Calculated properties

Task: estimate the HSE06 on r2SCAN geometries result for an O atom (bonded to 2 In and 1 Ga; 3.28 Å from the defect) at interstitial H (charge -1; as a hydroxyl; nearest metals Zn at 2.4 Å, In at 2.6 Å, In at 2.7 Å, In at 3.0 Å and In at 3.3 Å) in amorphous In-Ga-Zn oxide (In:Ga:Zn = 4:1:1) (remark: such values missed their lab check; a learned potential made the glass; metals trap two of the electrons, and in HSE06 such forms are almost never as stable as charge +1; includes a lasting rearrangement of the glass).
Answer: quadrupole coupling C_Q of ¹⁷O 5.15 MHz

Q: What does r²SCAN give for an H interstitial near where Si3N4 meets the (1-100) face of GaN (3.4 Å into the amorphous Si3N4 from interface 2, bonded to 1 N at charge +1, bonded to 1 Si at charge -1, Fermi level at the VBM of GaN, against H2 molecules) (remark: one site in one model; the H stays a proton, with its electrons on the stack's own atoms; not checked against measurements)?
A: The formation energy (charge 0) is 2.31 eV.

Q: What does HSE06 (relaxed in HSE06) give for interstitial H in amorphous In-Ga-Sn oxide (In:Ga:Sn = 4:1:1) (Fermi level at the conduction band minimum, against ½H2) (remark: a learned potential made the glass; not checked against measurements; some of its traps are shallow in r2SCAN, and may ionise in a larger cell)?
A: The standard deviation over sites of the formation energy (charge -1) is 0.63 eV.

Task: estimate the optB88-vdW on rev-vdW-DF2 geometries result for an ordered monolayer of the thiol C12H10S (R-SH → RS* + ½ H2, R = biphenyl-4-yl) on clean Rh(111) (remark: this kind of calculation missed its lab check).
Answer: packing density with the lowest energy per molecule (out of 3.22, 4.02 and 4.6) 3.22 molecules/nm²

Task: estimate the HSE06 ΔSCF on r2SCAN+rVV10 geometries result for a surface O atom (bonded to O and 3 La; 1.4 Å below the adsorbate-free surface's top heavy atom) beside reacted SF6 (split into F4S (on La) and 2 × F (on La)) on bare hexagonal La2O3(0001) (coverage 0.83 per nm²) (remark: its lab check passed, but had no case like this; other products may be lower; a little less sure, as it converged slowly).
Answer: core-level O 1s binding energy (from the vacuum level of the adsorbate-free surface, calibrated to one measured line) 536.26 eV

Q: What does binary-encounter-Bethe (BEB) theory on Hartree-Fock orbitals with an ωB97M-V threshold give for gaseous TiCl3(hmds) (name: (bis(trimethylsilyl)amido)trichlorotitanium) (remark: not checked against measurements)?
A: The total electron-impact ionization cross section at 10 eV is 0.0630 Å², the total electron-impact ionization cross section at 12 eV is 0.353 Å², the total electron-impact ionization cross section at 15 eV is 3.04 Å², the total electron-impact ionization cross section at 20 eV is 11.6 Å², the total electron-impact ionization cross section at 30 eV is 23.7 Å² and the total electron-impact ionization cross section at 50 eV is 33.7 Å².

Task: estimate the binary-encounter-Bethe (BEB) theory on G0W0 levels//ωB97X-D3(BJ) result for gaseous AlH(OH2) (name: aquahydridoaluminium) (remark: not checked against measurements; a structure keeps a stray imaginary mode).
Answer: electron energy at the peak of the ionization cross section 50 eV

Q: What does r2SCAN molecular dynamics give for one impact of a neutral 25 eV Ar atom on α-cristobalite SiO2(101) with 4.9 × 10¹⁴ Cl atoms/cm² (incident along the normal, aimed at a point 0.1 Å from the highest Si atom, on a line that passes 0.79 Å from Cl 1.9 Å above the top and 0.10 Å from Si at the top, slab at 0 K) (remark: one trajectory, not a mean)?
A: The greatest recoil energy of any of the slab's Cl atoms is 13.36 eV.

Task: estimate the ωB97M-V/SMD//B3LYP-D4 result for aqueous Si-O scission with HF as the etching species (Si(OH)3-OSi(OH)3 cluster for SiO2) (2 further explicit waters, etchant at 1 mol/L, associative path) (remark: this method missed its lab check; in ωB97M-V/SMD it lies below a neighboring minimum, so is no barrier from that side).
Answer: Gibbs energy of the second transition state relative to the separated reactants (H transfer, 25 °C) 38.2 kJ/mol

Task: estimate the ωB97X-D3(BJ) result for the product complex of the gas-phase abstraction Cu(acac)2 + NH2 → Cu(CH3C(O)CHC(CH2)O)(acac) + NH3 (triplet; acac: acetylacetonate).
Answer: entropy at 298 K and 1 bar relative to the separated reactants -117.9 J/(mol K), Cu-N distance (additional bond between the two reactants) 2.33 Å, Cu-N Mayer bond order (additional bond between the two reactants) 0.17, total Hirshfeld charge on the first reactant's atoms 0.02 e and net spin population on the first reactant's atoms 2.00

Task: estimate the HSE06 result for a Cu–Lu defect pair (Cu_i–Lu_Hf) in monoclinic HfO2 (charge +1, spin 1/2, about C1 symmetry, nucleus: Hf with 7 O at 2.05 to 2.20 Å and 1 Cu at 2.55 Å, 2.55 Å from the atom with the most spin) (remark: hardly checked against measurements for such a metal; the isotropic part lacks core polarization).
Answer: isotropic ¹⁷⁷Hf hyperfine coupling a -5.50 MHz and axial ¹⁷⁷Hf hyperfine coupling b (A∥ = a + 2b) -0.30 MHz

Q: What does r²SCAN give for an O atom (bonded to 1 In and 3 Zn; 2.99 Å from the defect) at an O vacancy holding one H (charge -1; as H on metal; the missing O was bonded to 2 In and 2 Zn; nearest metals Zn at 2.1 Å, In at 2.2 Å, In at 2.3 Å, Zn at 2.8 Å and Zn at 3.0 Å) in amorphous In-Zn oxide (In:Zn = 1:3) (remark: not checked against measurements; a learned potential made the glass; it may ionize in a larger cell; metals trap two of the electrons, and in HSE06 such forms are almost never as stable as charge +1; without the cell's charged background, about 0.2 eV higher per unit of positive charge; with the core hole its sign may differ)?
A: The initial-state O 1s binding-energy shift (relative to its element's mean in the defect-free film) is -0.14 eV and the initial-state O 1s binding-energy shift (relative to the same atom without the defect) is -0.15 eV.